Calculated properties

When SnNi9Sc2 (P4/mmm) is calculated with r²SCAN, the computed energy band gap is 0.00 eV.